{"formula": "Nb4N5", "sg": "I4/m", "xc": "r²SCAN", "shortest Nb–N bond length [Å]": 2.08}
{"formula": "WCrO3", "sg": "P2_1/c", "xc": "r2SCAN+U", "shortest Cr–O bond length [Å]": 1.91, "shortest W–O bond length [Å]": 2.04}
{"formula": "Ag4SeS", "sg": "P4mm", "xc": "r²SCAN", "shortest Ag–S bond length [Å]": 2.45, "shortest Ag–Se bond length [Å]": 2.55}
{"formula": "manganese phosphorus trisulfide", "sg": "C2/m", "xc": "r2SCAN+rVV10", "shortest P–S bond length [Å]": 2.03, "shortest Mn–S bond length [Å]": 2.60}
{"formula": "β-potassium bismuth sulfide", "xc": "r2SCAN+rVV10", "shortest Bi–S bond length [Å]": 2.85, "shortest K–S bond length [Å]": 3.16}
{"formula": "Pd2As", "sg": "Cmc2_1", "xc": "r²SCAN", "shortest Pd–As bond length [Å]": 2.48}
{"formula": "Ag2SrBaAs2", "sg": "P-3m1", "xc": "r2SCAN+rVV10", "shortest Ag–As bond length [Å]": 2.64, "shortest Sr–Ag bond length [Å]": 3.31, "shortest Ba–As bond length [Å]": 3.45}
{"formula": "Lu4Sr3O9", "sg": "R3", "xc": "r²SCAN", "shortest Lu–O bond length [Å]": 2.16, "shortest Sr–O bond length [Å]": 2.49}
{"formula": "LuSBr", "sg": "Pmmn", "xc": "r2SCAN+rVV10", "shortest Lu–S bond length [Å]": 2.65, "shortest Lu–Br bond length [Å]": 2.75}
{"formula": "Na3YC3O9", "sg": "Ama2", "xc": "r²SCAN", "shortest C–O bond length [Å]": 1.28, "shortest Na–O bond length [Å]": 2.27, "shortest Y–O bond length [Å]": 2.37}
{"formula": "K2NiF4-type rubidium tetrachlorocadmate", "xc": "r2SCAN+rVV10", "shortest Cd–Cl bond length [Å]": 2.59, "shortest Rb–Cl bond length [Å]": 3.21}
{"formula": "tristrontium uranate", "sg": "P2_1/c", "xc": "r²SCAN", "shortest U–O bond length [Å]": 2.07, "shortest Sr–O bond length [Å]": 2.44}
{"formula": "GeP2Se6", "sg": "R3", "xc": "r2SCAN+rVV10", "shortest P–Se bond length [Å]": 2.20, "shortest Ge–Se bond length [Å]": 2.58}
{"formula": "thallium(III) fluoride", "sg": "Pnma", "xc": "r²SCAN", "shortest Tl–F bond length [Å]": 2.14}
{"formula": "rodolicoite (ferric phosphate)", "xc": "r2SCAN+U", "shortest P–O bond length [Å]": 1.53, "shortest Fe–O bond length [Å]": 1.86}
{"formula": "Ta2Ba2O7", "sg": "Cmcm", "xc": "r²SCAN", "shortest Ta–O bond length [Å]": 1.83, "shortest Ba–O bond length [Å]": 2.58}
{"formula": "Na3ScB2O6", "sg": "P2_1/c", "xc": "r²SCAN", "shortest B–O bond length [Å]": 1.37, "shortest Sc–O bond length [Å]": 2.08, "shortest Na–O bond length [Å]": 2.34}
{"formula": "PdMgSr3O6", "sg": "R-3c", "xc": "r²SCAN", "shortest Pd–O bond length [Å]": 2.02, "shortest Mg–O bond length [Å]": 2.16, "shortest Sr–O bond length [Å]": 2.48}
{"formula": "TlLiHPO3", "sg": "C2", "xc": "r2SCAN+rVV10", "shortest H–P bond length [Å]": 1.42, "shortest P–O bond length [Å]": 1.53, "shortest Li–O bond length [Å]": 1.91, "shortest Tl–O bond length [Å]": 2.65}
{"formula": "LuB2C", "sg": "Pbam", "xc": "r²SCAN", "shortest B–C bond length [Å]": 1.59, "shortest Lu–C bond length [Å]": 2.51}
{"formula": "thallium cadmium chloride", "sg": "Pnma", "xc": "r2SCAN+rVV10", "shortest Cd–Cl bond length [Å]": 2.54, "shortest Tl–Cl bond length [Å]": 3.21}
{"formula": "Zn3CdO4", "sg": "Pmn2_1", "xc": "r²SCAN", "shortest Zn–O bond length [Å]": 1.96, "shortest Cd–O bond length [Å]": 2.18}
{"formula": "NbSr2O3N", "sg": "Cmcm", "xc": "r²SCAN", "shortest Nb–N bond length [Å]": 1.96, "shortest Nb–O bond length [Å]": 2.03, "shortest Sr–O bond length [Å]": 2.45}
{"formula": "CsNbN2", "sg": "Fd-3m", "xc": "r²SCAN", "shortest Nb–N bond length [Å]": 1.93, "shortest Cs–N bond length [Å]": 3.69}